Compound & System & Method & Remark & Result \\
\hline
Σ31 (651)[-111] symmetric tilt grain boundary in bcc Ta & - & PBEsol with spin–orbit coupling + Landauer transport & the same calculation in r2SCAN missed its lab check; may depend on the cell's size & specific resistance 0.505 fΩ m²; mean electron reflection probability 46.9 %; Landauer conductance per area 0.9294 ×10¹⁵ S/m² \\
C40 TaSi2(0001) / 7 atomic planes of Ta-terminated rock-salt TaN(111) / C40 TaSi2(0001) junction & written from the bottom layer up, lattice-matched with 3:7:3 surface cells, strains up to 0.4%, close-packed rows misoriented by 17° at the lower interface and 17° at the upper & PBEsol + Landauer transport & the same calculation in r2SCAN missed its lab check on sharp joins of pure metals; an idealized interface & specific resistance 4.70 fΩ m²; mean electron reflection probability 62.0 %; Landauer conductance per area 0.1320 ×10¹⁵ S/m² \\
28.1 O atoms per nm² between two hcp Ru(0001) crystals & stack order bottom → top, close-packed rows ∥ & LAK + Landauer transport & the same calculation in r2SCAN missed its lab check on sharp joins of pure metals; an idealized interface; tunneling, so only an order of magnitude; a lower structure may exist & specific resistance 241 fΩ m²; mean electron reflection probability 99.8 %; Landauer conductance per area 0.004140 ×10¹⁵ S/m² \\
Si-terminated fluorite CoSi₂(111)/N/Si-terminated fluorite CoSi₂(111) junction with 8.2 N atoms/nm² & layers from bottom to top, close-packed rows in parallel, the two leads related by a twin & LAK + Landauer transport & the same calculation in r2SCAN missed its lab check on sharp joins of pure metals; an idealized interface; may not be converged; a lower structure may exist & specific resistance 7.56 fΩ m²; mean electron reflection probability 86.1 %; Landauer conductance per area 0.1139 ×10¹⁵ S/m² \\
bcc Mo(110) / 7.5 Cl atoms per nm² / CsCl-type NiAl(110) junction & stacking from bottom to top, 9:6 coincidence cell, strain ≤ 2.5%, close-packed rows rotated by 16° from one crystal to the next & PBEsol + Landauer transport & the same calculation in r2SCAN missed its lab check on sharp joins of pure metals; an idealized interface & specific resistance 2.70 fΩ m²; mean electron reflection probability (incident from the lower Mo) 76.0 %; mean electron reflection probability (incident from the upper NiAl) 73.8 %; Landauer conductance per area 0.2777 ×10¹⁵ S/m² \\
C11b MoSi2(110) / about 10 Å of melt-quenched TaN / C11b MoSi2(110) junction & most stable of 3 small samples, stacking sequence given bottom to top, close-packed rows aligned & LAK + Landauer transport & the same calculation in r2SCAN missed its lab check on sharp joins of pure metals; a learned potential made the glass; sensitive to the cell, as the crystal has few channels & specific resistance 19.1 fΩ m²; mean electron reflection probability 66.7 %; Landauer conductance per area 0.03495 ×10¹⁵ S/m² \\
hcp Ru(0001) / Pd3Si-terminated Fe2P-type Pd2Si(0001) junction & stacking from bottom to top, 16:3 coincidence cell, strain ≤ 1.8%, close-packed rows rotated by 21° from one crystal to the next & r2SCAN + Landauer transport & this method missed its lab check on sharp joins of pure metals; an idealized interface; may not be converged & specific resistance 2.42 fΩ m²; mean electron reflection probability (incident from the lower Ru) 84.0 %; mean electron reflection probability (incident from the upper Pd2Si) 45.0 %; Landauer conductance per area 0.2664 ×10¹⁵ S/m² \\
asymmetric 50.1° grain boundary (2 -3 0)/(-2 8 -7) (Σ39) in CsCl-type NiAl & - & PBEsol + Landauer transport & the same calculation in r2SCAN missed its lab check on pure metals' clean boundaries; a form of nearly equal energy has another resistance; may not be converged & specific resistance 0.713 fΩ m²; mean electron reflection probability (incident from the (2 -3 0) grain) 41.9 %; mean electron reflection probability (incident from the (-2 8 -7) grain) 43.0 %; Landauer conductance per area 0.5957 ×10¹⁵ S/m² \\
(3 3 10)[1-10] symmetric tilt GB in C11b-structure WSi₂ & - & r2SCAN + Landauer transport & this method missed its lab check on pure metals' clean boundaries; sensitive to the cell, as the crystal has few channels; may not be converged & specific resistance 9.75 fΩ m²; mean electron reflection probability 59.9 %; Landauer conductance per area 0.06144 ×10¹⁵ S/m² \\
hcp Ru(0001) / 7.2 O atoms per nm² / CsCl-type RuAl(110) junction & stack given from the bottom up, 15/8 in-plane cell matching, maximum strain 2%, parallel close-packed rows & LDA + Landauer transport & the same calculation in r2SCAN missed its lab check on sharp joins of pure metals; an idealized interface; its magnetic state is unsure; a lower structure may exist & specific resistance 1.60 fΩ m²; mean electron reflection probability (incident from the lower Ru) 73.4 %; mean electron reflection probability (incident from the upper RuAl) 67.5 %; Landauer conductance per area 0.4416 ×10¹⁵ S/m² \\
the Σ5 (210)[001] symmetric tilt grain boundary in fluorite NiSi2 & - & r2SCAN + Landauer transport & this method missed its lab check on pure metals' clean boundaries; a lower structure may exist & specific resistance 4.18 fΩ m²; mean electron reflection probability 69.0 %; Landauer conductance per area 0.1651 ×10¹⁵ S/m² \\
the Σ5 (110)/(7-10)[001] asymmetric tilt grain boundary in bcc Nb & - & LAK + Landauer transport & the same calculation in r2SCAN missed its lab check; may depend on the cell's size & specific resistance 0.667 fΩ m²; mean electron reflection probability (incident from the (110) grain) 54.9 %; mean electron reflection probability (incident from the (7-10) grain) 56.3 %; Landauer conductance per area 0.8334 ×10¹⁵ S/m² \\
N-terminated rock-salt TaN(111)/fcc Ir(111) interface & stacking from bottom to top, 3:4 coincidence cell, strain ≤ 0.5%, close-packed rows rotated by 30° from one crystal to the next & r2SCAN + Landauer transport & this method missed its lab check on sharp joins of pure metals; an idealized interface & specific resistance 1.99 fΩ m²; mean electron reflection probability (incident from the lower TaN) 76.7 %; mean electron reflection probability (incident from the upper Ir) 79.2 %; Landauer conductance per area 0.3919 ×10¹⁵ S/m² \\
(111)-oriented fcc Rh/fcc Al bimetallic interface & listed bottom to top, strain ≤ 2.6%, close-packed rows parallel & LAK + Landauer transport & the same calculation in r2SCAN missed its lab check; an idealized interface & specific resistance 0.655 fΩ m²; mean electron reflection probability (incident from the lower Rh) 62.7 %; mean electron reflection probability (incident from the upper Al) 43.9 %; Landauer conductance per area 0.8141 ×10¹⁵ S/m² \\
the Σ5 (310)[001] symmetric tilt grain boundary in fcc Cu & - & PBEsol + Landauer transport & the same calculation in r2SCAN missed its lab check & specific resistance 0.152 fΩ m²; mean electron reflection probability 14.8 %; Landauer conductance per area 0.9773 ×10¹⁵ S/m² \\
the Σ3 (44-5)/(-2-27)[1-10] asymmetric tilt grain boundary in bcc W & - & PBEsol with spin–orbit coupling + Landauer transport & the same calculation in r2SCAN missed its lab check & specific resistance 1.27 fΩ m²; mean electron reflection probability (incident from the (44-5) grain) 50.0 %; mean electron reflection probability (incident from the (-2-27) grain) 50.8 %; Landauer conductance per area 0.3957 ×10¹⁵ S/m² \\
the bcc Mo(110) / 4 atomic planes of hcp Ru(0001) / bcc Mo(110) junction & listed from the bottom up, matched at 14:15:14 surface cells, strained by up to 1.8%, each crystal's close-packed rows turned from the last one's by 11° then 11° & LAK + Landauer transport & the same calculation in r2SCAN missed its lab check on sharp joins of pure metals; an idealized interface & specific resistance 1.41 fΩ m²; mean electron reflection probability 61.4 %; Landauer conductance per area 0.4355 ×10¹⁵ S/m² \\
Σ13 (111) twist grain boundary in fcc Ir & - & PBEsol + Landauer transport & the same calculation in r2SCAN missed its lab check & specific resistance 0.409 fΩ m²; mean electron reflection probability 43.9 %; Landauer conductance per area 1.074 ×10¹⁵ S/m² \\
fcc Rh(111) / 1 atomic plane of bcc Mo(110) / fcc Rh(111) junction & bottom layer first, near-coincidence cell with 6, 5 and 6 surface unit cells, strain no more than 3%, twist angles between neighbouring crystals' close-packed directions θ_1 = 19°, θ_2 = 19°, leads mutually twinned & r2SCAN + Landauer transport & this method missed its lab check on sharp joins of pure metals; an idealized interface; a layer is distorted or partly rebuilt; it has moments that may be an artifact & specific resistance 0.832 fΩ m²; mean electron reflection probability 65.1 %; Landauer conductance per area 0.7821 ×10¹⁵ S/m² \\
the bcc Ta(110) / bcc Mo(110) junction & listed from the bottom up, strained by up to 2.4%, close-packed rows parallel & PBEsol + Landauer transport & the same calculation in r2SCAN missed its lab check; an idealized interface & specific resistance 0.666 fΩ m²; mean electron reflection probability (incident from the lower Ta) 59.3 %; mean electron reflection probability (incident from the upper Mo) 37.4 %; Landauer conductance per area 0.7265 ×10¹⁵ S/m² \\
(31-42) twin grain boundary in hcp rhenium & - & PBEsol with spin–orbit coupling + Landauer transport & the same calculation in r2SCAN missed its lab check & specific resistance 1.86 fΩ m²; mean electron reflection probability 64.2 %; Landauer conductance per area 0.3443 ×10¹⁵ S/m² \\
the Σ13 (31-40)[0001] symmetric tilt grain boundary in hcp Os & - & PBEsol with spin–orbit coupling + Landauer transport & the same calculation in r2SCAN missed its lab check & specific resistance 1.17 fΩ m²; mean electron reflection probability 56.4 %; Landauer conductance per area 0.4799 ×10¹⁵ S/m² \\
(0001) twin boundary in WC-type WC & - & PBEsol + Landauer transport & the same calculation in r2SCAN missed its lab check on pure metals' clean boundaries & specific resistance 9.36 fΩ m²; mean electron reflection probability 69.7 %; Landauer conductance per area 0.07439 ×10¹⁵ S/m² \\
interface between hcp Re(0001) and bcc Mo(110) & stacking from bottom to top, 15:14 coincidence cell, strain ≤ 0.7%, close-packed rows rotated by 11° from one crystal to the next & r2SCAN + Landauer transport & this method missed its lab check; an idealized interface & specific resistance 0.810 fΩ m²; mean electron reflection probability (incident from the lower Re) 58.2 %; mean electron reflection probability (incident from the upper Mo) 45.0 %; Landauer conductance per area 0.6370 ×10¹⁵ S/m² \\